Calculated properties

1. InCu<sub>2</sub>Lu<sub>2</sub> in P4/mbm, no. 127: DFT-r2SCAN v<sub>F</sub>,rms 0.47 ×10⁶ m/s, logarithmic moment ω<sub>ln</sub> of the Eliashberg function 11 meV, coupling-weighted RMS phonon energy 13 meV, EPC constant λ × second moment of the phonon energy ⟨ω²⟩ 71 meV², energy below which phonons contribute 50% of the EPC constant λ 11 meV, maximum phonon energy 24 meV
2. B2 HgLu: DFT-r2SCAN v<sub>F</sub>,rms 0.73 ×10⁶ m/s, logarithmic moment ω<sub>ln</sub> of the Eliashberg function 7.5 meV, coupling-weighted RMS phonon energy 8.8 meV, EPC constant λ × second moment of the phonon energy ⟨ω²⟩ 33 meV², energy below which phonons contribute 50% of the EPC constant λ 6.9 meV, maximum phonon energy 15 meV
3. B1 ThAs: DFT-r2SCAN v<sub>F</sub>,rms 0.63 ×10⁶ m/s, logarithmic moment ω<sub>ln</sub> of the Eliashberg function 12 meV, coupling-weighted RMS phonon energy 14 meV, EPC constant λ × second moment of the phonon energy ⟨ω²⟩ 83 meV², energy below which phonons contribute 50% of the EPC constant λ 11 meV, maximum phonon energy 24 meV
4. SrPt2 in Fd-3m: PBEsol + SOC v<sub>F</sub>,rms 0.40 ×10⁶ m/s, logarithmic moment ω<sub>ln</sub> of the Eliashberg function 11 meV, coupling-weighted RMS phonon energy 12 meV, EPC constant λ × second moment of the phonon energy ⟨ω²⟩ 68 meV², energy below which phonons contribute 50% of the EPC constant λ 12 meV, maximum phonon energy 24 meV